Calculated properties

formula  system  theory  remark  result
β-Si3N4(0001) with 6.0 F and 6.0 NH per nm²  recoil ejection of NH from the surface, kick 50° from the outward normal at a random open azimuth to the group NH as a whole, which has 2 N-Si bonds to the surface and whose N lies 1.32 Å below the highest atom, 1.50 nm² cell at 0 K  PBEsol on r²SCAN geometries  not checked against measurements  energy to remove a neutral NH fragment to infinity without any relaxation 7.86 eV
amorphous oxide with a metal composition of In:Ga:Zn = 5:1:3  Zn atom (bonded to 4 O at 1.97 to 2.01 Å), pristine structure from quench run 2  DFT (r2SCAN)  such values missed their lab check; a learned potential made the glass  nuclear quadrupole coupling constant C_Q of ⁶⁷Zn 20.0 MHz; η (EFG) 0.12
the (013) twin boundary in MnP-type NiSi  -  DFT (PBEsol)  not checked against measurements  EGB 0.457 J/m2
gaseous ZnEt2(thf)  name: diethyl(tetrahydrofuran)zinc  ωB97M-V//ωB97X-D3(BJ)  not checked against measurements; the ion is at best metastable; a dipole-bound anion wouldn't show in this basis  adiabatic electron affinity (AEA) with the anion as a loose complex of fragments -0.56 eV